monoclinic Ga2O3, P at the O position, on the O site with 3 Ga neighbours at a mean 1.87 Å, net spin 1 μB at charge +2 and 0 μB at charge +1, in a metastable form at charge +2 by HISS (remark: one charge is never the lowest (negative U); such values missed their lab check) -> relaxation energy (charge +2, from the geometry of charge +1) 1.14 eV, Huang Rhys factor (charge +2, from the geometry of charge +1) 30, effective phonon energy (charge +2, along the +2/+1 configuration coordinate) 32 meV, relaxation energy (charge +1, from the geometry of charge +2) 1.35 eV, Huang Rhys factor (charge +1, from the geometry of charge +2) 33, effective phonon energy (charge +1, along the +2/+1 configuration coordinate) 36 meV
rhombohedral LaAlO3 [#167], Co at the Al position, net spin 2 μB at charge 0 and 3 μB at charge -1, in a metastable form at charge 0 by HISS (remark: a lower electronic state was found; such values missed their lab check) -> relaxation energy (charge 0, from the geometry of charge -1) 1.31 eV, Huang Rhys factor (charge 0, from the geometry of charge -1) 22, effective phonon energy (charge 0, along the 0/-1 configuration coordinate) 54 meV, relaxation energy (charge -1, from the geometry of charge 0) 1.38 eV, Huang Rhys factor (charge -1, from the geometry of charge 0) 24, effective phonon energy (charge -1, along the 0/-1 configuration coordinate) 54 meV
4H-SiC [P63mc], Sc on Si's site next to a vacancy of Si, on the hexagonal site of Si and the quasi-cubic site of Si, net spin 2 μB at charge -1 and 3 μB at charge -2, in a metastable form at charge -1 by r2SCAN (remark: the same atoms are lower as another defect; may be a broken-symmetry spin state; the spin is unsure; the pair isn't bound at some charges; such values missed their lab check) -> relaxation energy (charge -1, from the geometry of charge -2) 0.22 eV, Huang Rhys factor (charge -1, from the geometry of charge -2) 3.3, effective phonon energy (charge -1, along the -1/-2 configuration coordinate) 52 meV, relaxation energy (charge -2, from the geometry of charge -1) 0.23 eV, Huang Rhys factor (charge -2, from the geometry of charge -1) 3.4, effective phonon energy (charge -2, along the -1/-2 configuration coordinate) 53 meV
Ge, divacancy (V2) (V_Ge–V_Ge), net spin 1 μB at charge -1 and 2 μB at charge -2 by HISS (remark: the spin is unsure; such values missed their lab check) -> relaxation energy (charge -1, from the geometry of charge -2) 0.13 eV, Huang Rhys factor (charge -1, from the geometry of charge -2) 12, effective phonon energy (charge -1, along the -1/-2 configuration coordinate) 11 meV, relaxation energy (charge -2, from the geometry of charge -1) 0.07 eV, Huang Rhys factor (charge -2, from the geometry of charge -1) 5.5, effective phonon energy (charge -2, along the -1/-2 configuration coordinate) 13 meV
AlN (aluminum nitride), Sr at the Al position, net spin 1 μB at charge 0 and 0 μB at charge -1 by HSE06 (remark: such values missed their lab check) -> relaxation energy (charge 0, from the geometry of charge -1) 0.72 eV, Huang Rhys factor (charge 0, from the geometry of charge -1) 18, effective phonon energy (charge 0, along the 0/-1 configuration coordinate) 32 meV, relaxation energy (charge -1, from the geometry of charge 0) 0.85 eV, Huang Rhys factor (charge -1, from the geometry of charge 0) 21, effective phonon energy (charge -1, along the 0/-1 configuration coordinate) 35 meV
zinc-blende ZnS, S on the Zn site, net spin 0 μB at charge +2 and 1 μB at charge +1 by HISS (remark: the spin is unsure; a lower electronic state was found; such values missed their lab check) -> relaxation energy (charge +2, from the geometry of charge +1) 0.88 eV, Huang Rhys factor (charge +2, from the geometry of charge +1) 28, effective phonon energy (charge +2, along the +2/+1 configuration coordinate) 31 meV, relaxation energy (charge +1, from the geometry of charge +2) 1.49 eV, Huang Rhys factor (charge +1, from the geometry of charge +2) 66, effective phonon energy (charge +1, along the +2/+1 configuration coordinate) 22 meV
cubic BN, vacancy on the N sublattice, net spin 1 μB at charge +2 and 0 μB at charge +1 by HSE06 (remark: such values missed their lab check) -> relaxation energy (charge +2, from the geometry of charge +1) 1.09 eV, Huang Rhys factor (charge +2, from the geometry of charge +1) 12, effective phonon energy (charge +2, along the +2/+1 configuration coordinate) 86 meV, relaxation energy (charge +1, from the geometry of charge +2) 1.03 eV, Huang Rhys factor (charge +1, from the geometry of charge +2) 11, effective phonon energy (charge +1, along the +2/+1 configuration coordinate) 86 meV
α-Al2O3 [#167], Mo at the Al position, net spin 1 μB at charge -2 and 0 μB at charge -3 by DD-r²SCAN (remark: such values missed their lab check) -> relaxation energy (charge -2, from the geometry of charge -3) 1.13 eV, Huang Rhys factor (charge -2, from the geometry of charge -3) 14, effective phonon energy (charge -2, along the -2/-3 configuration coordinate) 72 meV, relaxation energy (charge -3, from the geometry of charge -2) 1.11 eV, Huang Rhys factor (charge -3, from the geometry of charge -2) 14, effective phonon energy (charge -3, along the -2/-3 configuration coordinate) 70 meV
hexagonal La2O3 [P-3m1], Ni on La's site, net spin 4 μB at charge +1 and 3 μB at charge 0 by DD-r²SCAN (remark: the same atoms are lower as another defect; such values missed their lab check) -> relaxation energy (charge +1, from the geometry of charge 0) 1.06 eV, Huang Rhys factor (charge +1, from the geometry of charge 0) 38, effective phonon energy (charge +1, along the +1/0 configuration coordinate) 23 meV, relaxation energy (charge 0, from the geometry of charge +1) 1.20 eV, Huang Rhys factor (charge 0, from the geometry of charge +1) 40, effective phonon energy (charge 0, along the +1/0 configuration coordinate) 25 meV
GaP (gallium phosphide), P on the Ga site, net spin 1 μB at charge +1 and 0 μB at charge 0 by r2SCAN (remark: such values missed their lab check) -> relaxation energy (charge 0, from the geometry of charge +1) 0.26 eV
ordered Hf0.5Zr0.5O2 [#7], O self-interstitial, net spin 1 μB at charge +1 and 0 μB at charge 0 by r2SCAN (remark: one charge is never the lowest (negative U); from an extrapolated curve; such values missed their lab check) -> relaxation energy (charge +1, from the geometry of charge 0) 0.73 eV, Huang Rhys factor (charge +1, from the geometry of charge 0) 20
ordered Ga0.875Al0.125As [#216], Ru at the Ga position, an ordered alloy, on the 4a site with 4 As neighbours at a mean 2.46 Å by DD-RSH-CAM (remark: unreliable, as a larger cell changes the relaxation energy greatly) -> relaxation energy (electron capture at charge +1) 0.17 eV, mean phonon energy (electron capture at charge +1) 23 meV
sinoite (Si2N2O), Bi at the Si position, net spin 0 μB at charge -1 and 1 μB at charge -2 by r2SCAN (remark: it has rearranged away from the named sites; one charge is never the lowest (negative U); such values missed their lab check) -> relaxation energy (charge -1, from the geometry of charge -2) 1.26 eV, Huang Rhys factor (charge -1, from the geometry of charge -2) 60, effective phonon energy (charge -1, along the -1/-2 configuration coordinate) 17 meV, relaxation energy (charge -2, from the geometry of charge -1) 1.20 eV, Huang Rhys factor (charge -2, from the geometry of charge -1) 71, effective phonon energy (charge -2, along the -1/-2 configuration coordinate) 14 meV
InGaZnO4 [P2/m], Mg on Zn's site next to a vacancy of Zn, with its cations ordered, net spin 1 μB at charge +1 and 0 μB at charge 0 by HISS (remark: one charge is never the lowest (negative U); such values missed their lab check) -> relaxation energy (charge +1, from the geometry of charge 0) 1.57 eV, Huang Rhys factor (charge +1, from the geometry of charge 0) 43, effective phonon energy (charge +1, along the +1/0 configuration coordinate) 33 meV, relaxation energy (charge 0, from the geometry of charge +1) 1.73 eV, Huang Rhys factor (charge 0, from the geometry of charge +1) 44, effective phonon energy (charge 0, along the +1/0 configuration coordinate) 36 meV
zinc-blende SiGe [F-43m], P on Si's site next to a vacancy of Si, an ordered alloy, net spin 0 μB at charge +1 and 1 μB at charge 0 by HSE06 (remark: the same atoms are lower as another defect; the spin is unsure; such values missed their lab check) -> relaxation energy (charge +1, from the geometry of charge 0) 0.10 eV, Huang Rhys factor (charge +1, from the geometry of charge 0) 8.4, effective phonon energy (charge +1, along the +1/0 configuration coordinate) 12 meV, relaxation energy (charge 0, from the geometry of charge +1) 0.11 eV, Huang Rhys factor (charge 0, from the geometry of charge +1) 9.4, effective phonon energy (charge 0, along the +1/0 configuration coordinate) 12 meV
cubic Y2O3, vanadium at the Y position, on the Y site with 6 O neighbours at a mean 2.28 Å, net spin 2 μB at charge 0 and 3 μB at charge -1 by r2SCAN (remark: such values missed their lab check) -> relaxation energy (charge 0, from the geometry of charge -1) 1.18 eV, Huang Rhys factor (charge 0, from the geometry of charge -1) 21, effective phonon energy (charge 0, along the 0/-1 configuration coordinate) 52 meV, relaxation energy (charge -1, from the geometry of charge 0) 1.13 eV, Huang Rhys factor (charge -1, from the geometry of charge 0) 22, effective phonon energy (charge -1, along the 0/-1 configuration coordinate) 46 meV